DFT results

the reaction cyclo[CH(SiH)CHCHCHCH]* → cyclo[CH(Si)CHCHCHCH]* + H* on Ni/Si-terminated NiSi(010) (axes b < a < c) / harmonic transition-state theory on rev-vdW-DF2 (remark: this method missed its lab check on barriers; a lower minimum than the products' lies just after the saddle) / log10 of the backward rate constant in s⁻¹ (300 °C, per site at unit coverages) 11.2
AlCpCl adsorbed on Al/Co-terminated CoAl(110) / r²SCAN+rVV10//rev-vdW-DF2 (remark: the same calculation in rev-vdW-DF2 missed its lab check; the slab's lower magnetic state isn't used) / formation energy (against Al(s), CH4(g), HCl(g) and H2(g)) 2.10 eV
wurtzite-structure AlN containing 16.7 at.% beryllium and 16.7 at.% zirconium relative to total cations, fully relaxed Al32Be8Zr8N48 supercell, one special quasi-random structure / r²SCAN+rVV10 / effective coordination number of N 3.8 / mean bond length of N 1.903 Å
aqueous-phase Si–C scission by HF in the Si(OH)2F-CH2SiH3 cluster model of SiC or SiCO, 3 additional explicit water molecules, 1 M etchant, associative pathway, not the lowest path found / ωB97M-V/C-PCM//B3LYP-D4 (remark: this method missed its lab check) / Gibbs energy barrier at 25 °C (largest rise from the reactants or any minimum reached first) 160.0 kJ/mol
MoF6* dissociation to MoF5* and F* on the Mo/N termination of β-Mo2N(001) / harmonic transition-state theory on RPBE//rev-vdW-DF2 (remark: the barrier may be too low, as DFT didn't follow the whole path) / log10 of the forward rate constant in s⁻¹ (200 °C) 7.7 / log10 of the forward rate constant in s⁻¹ (300 °C) 8.5 / log10 of the forward rate constant in s⁻¹ (400 °C) 9.0 / log10 of the backward rate constant in s⁻¹ (300 °C, per site at unit coverages) -9.4 / log10 of the reaction probability per collision from the gas (300 °C) 0.0
organosilicate glass (SiCOH) with two methyl groups to three Si (modelled as Si27C18O45H54), one CH4 molecule, at one cell's lowest site, centred 1.04 Å from the nearest atom of the undisturbed glass, closest contact H to H 2.46 Å, at rest / r²SCAN+rVV10 (remark: the glass is a bond-switching model) / harmonic wavenumber of the guest with the glass held still (highest mode) 3140 cm-1 / harmonic wavenumber of the guest with the glass held still (2nd highest mode) 3130 cm-1 / harmonic wavenumber of the guest with the glass held still (3rd highest mode) 3120 cm-1 / harmonic wavenumber of the guest with the glass held still (4th highest mode) 3010 cm-1 / harmonic wavenumber of the guest with the glass held still (5th highest mode) 1550 cm-1 / harmonic wavenumber of the guest with the glass held still (6th highest mode) 1550 cm-1
SiFClBrI⁺ → Br⁺ + SiFClI in the gas phase / ωB97M-V//ωB97X-D3(BJ) (remark: not checked against measurements) / dissociation energy at 0 K 5.67 eV
the gas-phase reaction Cu(nacnac)(py) → Cu(nacnac) + pyridine, nacnac: N,N'-dimethyl-2,4-pentanediiminato, py: pyridine / ωB97M(2)//PBE0-D3(BJ) (remark: this method missed its lab check) / bond dissociation enthalpy at 298 K 100.7 kJ/mol
amorphous TaN with one Ta atom replaced by Pt, mean of the per-site values / PBEsol on r²SCAN geometries (remark: not checked against measurements; a learned potential made the glass) / substitution energy (against bulk Pt and bulk Ta) 2.97 eV
amorphous InGaZnO4 (cooled at 3 K/ps), In atom (bonded to 4 O at 2.03 to 2.18 Å), defect-free, quenched sample 5 / LAK on r²SCAN geometries (remark: such values missed their lab check, which had only other elements; a learned potential made the glass) / quadrupole coupling C_Q of ¹¹⁵In -270 MHz
clean Si(001)-(2×1) surface, reaction Ge2H6(g) → Ge2H5* + H* (dissociative adsorption) at neighbouring atoms of two dimers in one row (bare Si and bare Si), slab model with a 2.36 nm² lateral cell / transition-state theory on rev-vdW-DF2//r²SCAN+rVV10 (remark: r2SCAN+rVV10 missed its lab check on barriers) / log10 of the rate of crossing the barrier in s⁻¹ (from the gas at 1 Torr, per free site, 400 °C) 4.2 / log10 of the rate of crossing the barrier in s⁻¹ (from the gas at 1 Torr, per free site, 600 °C) 3.5 / log10 of the rate of crossing the barrier in s⁻¹ (from the gas at 1 Torr, per free site, 800 °C) 3.1 / log10 of the rate of crossing the barrier in s⁻¹ (from the gas at 1 Torr, per free site, 1000 °C) 2.8 / log10 of the rate constant of crossing the barrier in s⁻¹ (from the adsorbed state, 400 °C) 10.7 / log10 of the rate constant of crossing the barrier in s⁻¹ (from the adsorbed state, 600 °C) 10.9
clean (110) facet of Mo, 1,3-diisopropylimidazol-2-ylidene adsorbed, 1.12 nm² supercell, gas pressure 10 Pa / transition-state theory on rev-vdW-DF2//r²SCAN+rVV10 (remark: this method missed its lab check on desorption) / log10 of the equilibrium fractional coverage by the intact molecule, ignoring reactions (250 °C) 0.0
the gas-phase ion-pair formation e⁻ + SiH(OH)2 → Si(OH)2⁺ + H⁻ + e⁻ / CCSD(T)//ωB97X-D3(BJ) (remark: not checked against measurements) / thermochemical threshold energy at 0 K 10.12 eV
reactant-side complex (gas-phase insertion, ZnCl2 + SiF2 → Zn(SiClF2)Cl), spin-zero state / PW6B95-D3(BJ)//ωB97X-D3(BJ) (remark: not checked against measurements) / enthalpy at 298 K relative to the separated reactants -39.8 kJ/mol
gas-phase reaction Hf(nPr)4 → Hf(nPr)3 + nPr / a collision-limit estimate on r²SCAN-D4//PBE0-D3(BJ) (remark: not checked against measurements) / log10 of an upper bound on the high-pressure rate constant in s⁻¹ (200 °C) -12.1 / log10 of an upper bound on the high-pressure rate constant in s⁻¹ (300 °C) -6.4 / log10 of an upper bound on the high-pressure rate constant in s⁻¹ (400 °C) -2.4
gas-phase dissociative ionization e⁻ + Pt(PMe3) → Pt + PMe3⁺ + 2 e⁻ / r²SCAN-D4//ωB97X-D3(BJ) (remark: not checked against measurements; includes a large, rough spin-orbit shift; a ground state's spin is unsure) / thermochemical threshold energy at 0 K 11.02 eV